* polar orthorhombic (Pca21) Hf0.75Zr0.25O2 with Al on 6.25% of the cation sites and compensating vacancies on 1.56% of the O sites, stress-free, one quasi-random Hf23Zr7Al2O63 cell, single domain, axis 1 the long one and 3 along the polarization as counted from fluorite: LDA (remark: not checked against measurements) piezoelectric modulus d33 -2.2 pm/V, piezoelectric modulus d31 -2.3 pm/V, piezoelectric modulus d32 -2.6 pm/V, piezoelectric modulus d15 -4.4 pm/V, piezoelectric modulus d24 13.0 pm/V, effective piezoelectric coefficient d33,f of a clamped film along c -3.79 pm/V
* Ta,N-codoped polar orthorhombic Hf0.5Zr0.5O2 (Pca2₁) with Ta on 12.5% of cation sites and N on 6.25% of anion sites, fully relaxed, one Hf14Zr14Ta4O60N4 special quasirandom structure (SQS), single-domain, x_1 along the long axis and x_3 along P, with P referenced to fluorite: r²SCAN (remark: not checked against measurements) piezoelectric modulus d33 -0.9 pm/V, piezoelectric modulus d31 -5.0 pm/V, piezoelectric modulus d32 -2.3 pm/V, piezoelectric modulus d15 -4.7 pm/V, piezoelectric modulus d24 8.1 pm/V, effective piezoelectric coefficient d33,f of a clamped film along c -2.95 pm/V
* ZnO (wurtzite), Sn content 2.08% of cation sites, compensating cation vacancies 2.08% of cation sites, single-domain, fully relaxed Zn46SnO48 supercell, one special quasi-random structure: LDA (remark: the same calculation in r2SCAN+rVV10 missed its lab check; the gap is narrow, which makes responses unsure) piezoelectric modulus d33 13.9 pm/V, piezoelectric modulus d31 -6.3 pm/V, piezoelectric modulus d15 -13.6 pm/V, effective piezoelectric coefficient d33,f of a clamped film along c 7.07 pm/V
* Ho-substituted polar orthorhombic HfO2 with Ho on 6.25% of cation sites and 1.56% of the O sites vacant to compensate it, fully relaxed, one Hf30Ho2O63 special quasirandom structure (SQS), single-domain, x_1 along the long axis and x_3 along P, with P referenced to fluorite: r²SCAN (remark: not checked against measurements) piezoelectric modulus d33 -1.6 pm/V, piezoelectric modulus d31 -3.2 pm/V, piezoelectric modulus d32 -1.9 pm/V, piezoelectric modulus d15 -3.2 pm/V, piezoelectric modulus d24 6.6 pm/V, effective piezoelectric coefficient d33,f of a clamped film along c -3.10 pm/V
* polar orthorhombic (Pca21) ZrO2 with Al on 3.12% of the cation sites and Cl on 1.56% of the anion sites, stress-free, one quasi-random Zr31AlO63Cl cell, single domain, axis 1 the long one and 3 along the polarization as counted from fluorite: r2SCAN+rVV10 (remark: not checked against measurements) piezoelectric modulus d33 -2.9 pm/V, piezoelectric modulus d31 -4.0 pm/V, piezoelectric modulus d32 -3.2 pm/V, piezoelectric modulus d15 -4.3 pm/V, piezoelectric modulus d24 7.9 pm/V, effective piezoelectric coefficient d33,f of a clamped film along c -4.97 pm/V
* Ga-substituted polar orthorhombic Hf0.25Zr0.75O2 with Ga on 6.25% of cation sites and 1.56% of the O sites vacant to compensate it, fully relaxed, one Zr23Hf7Ga2O63 special quasirandom structure (SQS), single-domain, x_1 along the long axis and x_3 along P, with P referenced to fluorite: GGA-PBEsol (remark: not checked against measurements) piezoelectric modulus d33 -1.5 pm/V, piezoelectric modulus d31 -2.0 pm/V, piezoelectric modulus d32 -3.4 pm/V, piezoelectric modulus d15 -3.6 pm/V, piezoelectric modulus d24 15.0 pm/V, effective piezoelectric coefficient d33,f of a clamped film along c -3.26 pm/V
* polar orthorhombic (Pca21) HfO2 with Sc on 9.38% of the cation sites and V on 9.38% of the cation sites, stress-free, one quasi-random Hf26Sc3V3O64 cell, single domain, axis 1 the long one and 3 along the polarization as counted from fluorite: r²SCAN (remark: not checked against measurements; uncertain, as one strain is very soft; functionals disagree widely) piezoelectric modulus d33 -1.2 pm/V
* polar orthorhombic (Pca21) Hf0.5Zr0.5O2 with Tb on 6.25% of the cation sites and compensating vacancies on 1.56% of the O sites, stress-free, one quasi-random Hf15Zr15Tb2O63 cell, single domain, axis 1 the long one and 3 along the polarization as counted from fluorite: LDA (remark: not checked against measurements) piezoelectric modulus d33 -3.2 pm/V, piezoelectric modulus d31 -0.1 pm/V, piezoelectric modulus d32 -2.7 pm/V, piezoelectric modulus d15 -1.3 pm/V, piezoelectric modulus d24 8.5 pm/V, effective piezoelectric coefficient d33,f of a clamped film along c -4.24 pm/V
* Li-substituted polar orthorhombic HfO2 with Li on 6.25% of cation sites and 4.69% of the O sites vacant to compensate it, fully relaxed, one Hf30Li2O61 special quasirandom structure (SQS), single-domain, x_1 along the long axis and x_3 along P, with P referenced to fluorite: GGA-PBEsol (remark: not checked against measurements; uncertain, as one strain is very soft) piezoelectric modulus d33 -2.0 pm/V, piezoelectric modulus d31 12.3 pm/V, piezoelectric modulus d32 -7.7 pm/V, piezoelectric modulus d15 16.1 pm/V, piezoelectric modulus d24 21.9 pm/V
* beryllium- and hafnium-codoped wurtzite GaN, with 4.17% and 4.17% of cation sites occupied, respectively, single-domain, fully relaxed Ga44Be2Hf2N48 supercell, one special quasi-random structure: r²SCAN (remark: the same calculation in r2SCAN+rVV10 missed its lab check) piezoelectric modulus d33 2.8 pm/V, piezoelectric modulus d31 -1.4 pm/V, piezoelectric modulus d15 -2.7 pm/V, effective piezoelectric coefficient d33,f of a clamped film along c 2.06 pm/V
* Ho-substituted polar orthorhombic ZrO2 with Ho on 6.25% of cation sites and 1.56% of the O sites vacant to compensate it, fully relaxed, one Zr30Ho2O63 special quasirandom structure (SQS), single-domain, x_1 along the long axis and x_3 along P, with P referenced to fluorite: GGA-PBEsol (remark: not checked against measurements) piezoelectric modulus d33 -2.4 pm/V, piezoelectric modulus d31 -1.2 pm/V, piezoelectric modulus d32 -3.3 pm/V, piezoelectric modulus d15 -2.5 pm/V, piezoelectric modulus d24 9.9 pm/V, effective piezoelectric coefficient d33,f of a clamped film along c -3.92 pm/V
* polar orthorhombic (Pca21) ZrO2 with N on 3.12% of the anion sites and Cl on 3.12% of the anion sites, stress-free, Zr32O60N2Cl2 cell, single domain, axis 1 the long one and 3 along the polarization as counted from fluorite: HSE (remark: not checked against measurements) piezoelectric modulus d33 -1.6 pm/V, piezoelectric modulus d31 -5.2 pm/V, piezoelectric modulus d32 -3.0 pm/V, piezoelectric modulus d15 -5.3 pm/V, piezoelectric modulus d24 6.5 pm/V, effective piezoelectric coefficient d33,f of a clamped film along c -3.80 pm/V
* Mg-substituted polar orthorhombic Hf0.75Zr0.25O2 with Mg on 6.25% of cation sites and 3.12% of the O sites vacant to compensate it, fully relaxed, one Hf23Zr7Mg2O62 special quasirandom structure (SQS), single-domain, x_1 along the long axis and x_3 along P, with P referenced to fluorite: LDA (remark: not checked against measurements) piezoelectric modulus d33 -1.7 pm/V, piezoelectric modulus d31 0.5 pm/V, piezoelectric modulus d32 -2.2 pm/V, piezoelectric modulus d15 1.0 pm/V, piezoelectric modulus d24 9.9 pm/V, effective piezoelectric coefficient d33,f of a clamped film along c -2.31 pm/V
* polar orthorhombic (Pca2_1) Hf0.5Zr0.5O2, Mg on 3.12% of cation sites, compensating O vacancies on 1.56% of O sites, uncompensated O vacancies on 1.56% of O sites, fully relaxed, one Zr16Hf15MgO62 special quasirandom structure (SQS), single-domain, x_1 along the long axis and x_3 along P, with P referenced to fluorite: r2SCAN+rVV10 (remark: not checked against measurements) piezoelectric modulus d33 -2.1 pm/V, piezoelectric modulus d31 -1.4 pm/V, piezoelectric modulus d32 -2.3 pm/V, piezoelectric modulus d15 -0.6 pm/V, piezoelectric modulus d24 10.9 pm/V, effective piezoelectric coefficient d33,f of a clamped film along c -3.24 pm/V
* wurtzite GaN:Ca (18.8% of cation sites) with compensating N vacancies (6.25% of N sites), single-domain, fully relaxed Ga39Ca9N45 supercell, one special quasi-random structure: GGA-PBEsol (remark: the same calculation in r2SCAN+rVV10 missed its lab check; the gap is narrow, which makes responses unsure) piezoelectric modulus d33 7.1 pm/V, piezoelectric modulus d31 -3.2 pm/V, piezoelectric modulus d15 -5.5 pm/V, effective piezoelectric coefficient d33,f of a clamped film along c 4.85 pm/V
* wurtzite Zn0.67Mg0.33O with Sr on 16.7% of the cation sites, stress-free, one quasi-random Zn24Mg16Sr8O48 cell, single domain: HSE (remark: the same calculation in r2SCAN+rVV10 missed its lab check) piezoelectric modulus d33 19.1 pm/V, piezoelectric modulus d31 -8.2 pm/V, piezoelectric modulus d15 -12.0 pm/V, effective piezoelectric coefficient d33,f of a clamped film along c 9.83 pm/V
* polar orthorhombic (Pca21) ZrO2 with Y on 6.25% of the cation sites and Cl on 3.12% of the anion sites, stress-free, one quasi-random Zr30Y2O62Cl2 cell, single domain, axis 1 the long one and 3 along the polarization as counted from fluorite: r2SCAN+rVV10 (remark: not checked against measurements) piezoelectric modulus d33 -3.9 pm/V, piezoelectric modulus d31 -2.3 pm/V, piezoelectric modulus d32 -3.8 pm/V, piezoelectric modulus d15 -3.1 pm/V, piezoelectric modulus d24 8.2 pm/V, effective piezoelectric coefficient d33,f of a clamped film along c -5.86 pm/V